| formula | symmetry | case | theory | remark | result |
|---|---|---|---|---|---|
| the reaction Ni(Cp)* → Ni(cyclo[CCHCHCHCH])* + H* on Al/Ni-terminated NiAl(110) | - | - | optB88-vdW//rev-vdW-DF2 | this method puts whole depositions too far uphill | reaction energy for separately adsorbed reactants and products 1.09 eV |
| 4H-SiC | P63mc | Zn on Si's site, 4H polytype, hexagonal (h) Si site, charge -2, no free-carrier scattering, 1e20 defects/cm³, averaged over directions | r2SCAN + T-matrix and Boltzmann transport | this method missed its lab check on dopants that give free carriers; the defect's scattering is probably a little low | k_L (T = 200 K) 359 W m-1 K-1; k_L (T = 400 K) 146 W m-1 K-1; k_L (T = 600 K) 97.6 W m-1 K-1 |